According to ωB97M-V//ωB97X-D3(BJ), the gas-phase dissociation SiCl2BrI → SiClBrI + Cl (remark: not checked against measurements) has a bond dissociation energy at 0 K of 4.55 eV.